formula & symmetry & system & theory & remark & result \\
\hline
β-Ga2O3 & C2/m & As on O's site, on the O site with 3 Ga neighbours at a mean 1.87 Å, net spin 0 μB at charge +1 and 1 μB at charge 0, in a metastable form at charge 0 & r2SCAN & one charge is never the lowest (negative U); from an extrapolated curve; such barriers missed their lab check, and real ones can be far lower & electron capture barrier E$_{b}$ (classical, CCD, initial charge state q = +1) 0.28 eV; Marcus barrier height for electron trapping at the defect with charge +1 0.23 eV \\
beta-N$_{4}$Si$_{3}$ & - & H–O defect pair (H$_\text{i}$–O$_\text{i}$), spin magnetic moments of 1 and 0 μB in charge states -2 and -3, respectively, metastable in charge state -3 & r2SCAN & one charge is never the lowest (negative U); the pair isn't bound at some charges; one charge would lose its carrier to a band; such barriers missed their lab check, and real ones can be far lower & electron capture barrier E$_{b}$ (classical, CCD, initial charge state q = -2) 0.52 eV \\
4H-SiC & P63mc & Cd on Si's site, on the hexagonal site of Si, net spin 1 μB at charge -1 and 0 μB at charge -2 & HSE06 & such barriers missed their lab check, and real ones can be far lower & electron capture barrier E$_{b}$ (classical, CCD, initial charge state q = -1) 1.27 eV; Marcus barrier height for electron trapping at the defect with charge -1 1.61 eV; nonradiative hole capture barrier in the Marcus approximation, charge state -2 before capture 0.95 eV \\
HfZrO4 & Pc & Mg on Hf's site, net spin 1 μB at charge -1 and 0 μB at charge -2 & HISS & one charge is never the lowest (negative U); the host also self-traps holes; from an extrapolated curve; such barriers missed their lab check, and real ones can be far lower & height of the crossing point above the initial-state minimum in the configuration coordinate diagram, hole capture at q = -2 0.01 eV \\
m-HfO$_{2}$ & - & Cu interstitial defect (Cu$_\text{i}$), net magnetization 0 μB (q = +1), 1 μB (q = 0) & HISS & one charge is never the lowest (negative U); from an extrapolated curve; such barriers missed their lab check, and real ones can be far lower & electron capture barrier E$_{b}$ (classical, CCD, initial charge state q = +1) 0.03 eV; Marcus barrier height for electron trapping at the defect with charge +1 0.04 eV \\
wurtzite GaN & - & Rh substituting for Ga (Rh$_\text{Ga}$), net magnetization 1 μB (q = +1), 2 μB (q = 0) & r2SCAN & from an extrapolated curve; such barriers missed their lab check, and real ones can be far lower & electron capture barrier E$_{b}$ (classical, CCD, initial charge state q = +1) 0.25 eV; height of the crossing point above the initial-state minimum in the configuration coordinate diagram, hole capture at q = 0 0.18 eV \\
diamond cubic Si & Fd-3m & Pt on Si's site, net spin 0 μB at charge 0 and 1 μB at charge -1 & r2SCAN & the spin is unsure; the carrier changes its orbital on the way; from an extrapolated curve; such barriers missed their lab check, and real ones can be far lower & electron capture barrier E$_{b}$ (classical, CCD, initial charge state q = 0) 0.00 eV \\
zincblende GeSi & - & Se substituting for Si (Se$_\text{Si}$), chemically ordered alloy, total spin moment of 1 μ_B in the +1 charge state and 0 μ_B in the 0 charge state & HSE06 & from an extrapolated curve; such barriers missed their lab check, and real ones can be far lower & electron capture barrier E$_{b}$ (classical, CCD, initial charge state q = +1) 0.98 eV \\
α-quartz O$_{2}$Si & - & Fe substituting for Si (Fe$_\text{Si}$), net magnetization 3 μB (q = +1), 4 μB (q = 0) & DD-r²SCAN & the carrier changes its orbital on the way; from an extrapolated curve; such barriers missed their lab check, and real ones can be far lower & height of the crossing point above the initial-state minimum in the configuration coordinate diagram, hole capture at q = 0 0.09 eV \\
monoclinic O$_{2}$Zr & P2$_{1}$/c & Al substituting for Zr (Al$_\text{Zr}$), net magnetization 2 μB (q = +1), 1 μB (q = 0) & HISS & the same atoms are lower as another defect; the host also self-traps holes; such barriers missed their lab check, and real ones can be far lower & height of the crossing point above the initial-state minimum in the configuration coordinate diagram, hole capture at q = 0 0.01 eV; nonradiative hole capture barrier in the Marcus approximation, charge state 0 before capture 0.02 eV \\
α-Al$_{2}$O$_{3}$ & R$\bar{3}$c & Co interstitial defect (Co$_\text{i}$), net magnetization 1 μB (q = 0), 0 μB (q = -1) & DD-r²SCAN & one charge is never the lowest (negative U); a lower electronic state was found; one vibration describes it poorly; such barriers missed their lab check, and real ones can be far lower & electron capture barrier E$_{b}$ (classical, CCD, initial charge state q = 0) 0.72 eV; Marcus barrier height for electron trapping at the defect with charge 0 0.12 eV \\
MgO & Fm-3m & P on O's site, net spin 2 μB at charge +1 and 1 μB at charge 0 & HSE06 & the carrier changes its orbital on the way; from an extrapolated curve; such barriers missed their lab check, and real ones can be far lower & height of the crossing point above the initial-state minimum in the configuration coordinate diagram, hole capture at q = 0 0.36 eV \\